{"compound": "tetragonal barium cobalt boride (BaCo2B2)", "space_group": "#139", "system": "(101)-oriented surface, 13.7 Å slab", "method": "r²SCAN+rVV10", "workfunction [eV]": 3.89}
{"compound": "tetragonal Y-Zn-In compound YZnIn2", "space_group": "#123", "system": "neutral Zn-on-In antisite (Zn_In), 32 atoms/cell", "method": "DFT (r2SCAN)", "average displacement of first-nearest-neighbor atoms away from the defect site [Å]": -0.057, "largest atomic shift in the host crystal [Å]": 0.095}
{"compound": "monoclinic yttrium gold germanide (Y3Au2Ge4)", "space_group": "#12", "method": "DFT-PBEsol", "lowest optical phonon frequency at Γ (imaginary shown as negative) [cm^-1]": 37.02}
{"compound": "rhombohedral BiKSeTe", "space_group": "#160", "system": "(11-20)-oriented surface, 4.4 Å slab", "method": "hybrid DFT (HSE06)", "specific surface energy [J m⁻²]": 0.17}
{"compound": "β-GaAgO2", "system": "(100)-oriented surface, 8.2 Å slab", "method": "DFT-PBEsol", "ionisation energy [eV]": 5.65}
{"compound": "orthorhombic Sr2ZnAsBi", "space_group": "#36", "system": "neutral missing Bi atom (v_Bi), 30-atom simulation cell, with respect to the elemental phases", "method": "PET-OMAD-S (machine-learned potential)", "defect formation enthalpy ΔHf [eV]": 2.40}
{"compound": "Y5PdIn4", "space_group": "P4/mmm", "system": "(110) surface, 5.0 Å film", "method": "hybrid DFT (HSE06)", "workfunction [eV]": 3.26}
{"compound": "trigonal zirconium niobium aluminum carbide (ZrNb3Al2C2)", "space_group": "#156", "system": "(11-20)-oriented surface, 7.8 Å slab", "method": "r²SCAN+rVV10", "specific surface energy [J m⁻²]": 2.74}